DFT results

* GaSi₂Se (P3̄m1): r2SCAN+rVV10 lattice thermal conductivity along the most conductive direction at room temperature (dispersion-corrected r2SCAN) 37.2 W/(m K)
* BeBr2 (P42/nmc), temperature: 300: r2SCAN+rVV10 lattice thermal conductivity along the most conductive direction at room temperature (dispersion-corrected r2SCAN) 16.8 W/(m K), isotopically pure average lattice thermal conductivity at room temperature (r2SCAN, BTE) 11.73 W/(m K), four-phonon scattering rate of heat-carrying phonons normalized to their total rate at room temperature (Boltzmann equation, r2SCAN functional) 11.0 %, Λ50 at room temperature (phonon BTE, r2SCAN) 23.9 nm, aa component of the lattice thermal conductivity tensor at room temperature (BTE with r2SCAN force constants) 16.84 W/(m K), lattice thermal cond. κ_latt ∥ b (T = 300 K, r2SCAN, Boltzmann eq.) 16.84 W/(m K)
* NiPtS₂Br₂ (P3̄m1), temperature: 300: r2SCAN+rVV10 (remark: without scattering by spins) lattice thermal conductivity along the most conductive direction at room temperature (dispersion-corrected r2SCAN) 39.4 W/(m K), isotopically pure average lattice thermal conductivity at room temperature (r2SCAN, BTE) 27.12 W/(m K), aa component of the lattice thermal conductivity tensor at room temperature (BTE with r2SCAN force constants) 39.40 W/(m K), lattice thermal cond. κ_latt ∥ b (T = 300 K, r2SCAN, Boltzmann eq.) 39.40 W/(m K), lattice thermal conductivity along the c axis at room temperature (BTE, r2SCAN) 0.85 W/(m K)
* NiPtS₂Cl₂ (P3̄m1), temperature: 300: r2SCAN+rVV10 (remark: without scattering by spins) lattice thermal conductivity along the most conductive direction at room temperature (dispersion-corrected r2SCAN) 39.5 W/(m K), isotopically pure average lattice thermal conductivity at room temperature (r2SCAN, BTE) 27.29 W/(m K), aa component of the lattice thermal conductivity tensor at room temperature (BTE with r2SCAN force constants) 39.51 W/(m K), lattice thermal cond. κ_latt ∥ b (T = 300 K, r2SCAN, Boltzmann eq.) 39.51 W/(m K), lattice thermal conductivity along the c axis at room temperature (BTE, r2SCAN) 0.68 W/(m K)
* WSiP₃ (P3m1), temperature: 300: r2SCAN+rVV10 lattice thermal conductivity along the most conductive direction at room temperature (dispersion-corrected r2SCAN) 87.7 W/(m K), isotopically pure average lattice thermal conductivity at room temperature (r2SCAN, BTE) 61.80 W/(m K), four-phonon scattering rate of heat-carrying phonons normalized to their total rate at room temperature (Boltzmann equation, r2SCAN functional) 5.0 %, Λ50 at room temperature (phonon BTE, r2SCAN) 164.4 nm, aa component of the lattice thermal conductivity tensor at room temperature (BTE with r2SCAN force constants) 87.67 W/(m K), lattice thermal cond. κ_latt ∥ b (T = 300 K, r2SCAN, Boltzmann eq.) 87.67 W/(m K)
* orpiment (As₂S₃), temperature: 300: r2SCAN+rVV10 lattice thermal conductivity along the most conductive direction at room temperature (dispersion-corrected r2SCAN) 6.1 W/(m K), isotopically pure average lattice thermal conductivity at room temperature (r2SCAN, BTE) 3.24 W/(m K), four-phonon scattering rate of heat-carrying phonons normalized to their total rate at room temperature (Boltzmann equation, r2SCAN functional) 8.0 %, Λ50 at room temperature (phonon BTE, r2SCAN) 21.2 nm, aa component of the lattice thermal conductivity tensor at room temperature (BTE with r2SCAN force constants) 2.66 W/(m K), lattice thermal cond. κ_latt ∥ b (T = 300 K, r2SCAN, Boltzmann eq.) 0.95 W/(m K); vs experiment: As2S3 (amorphous): thermal conductivity 0.17 W/(m K) (300 K)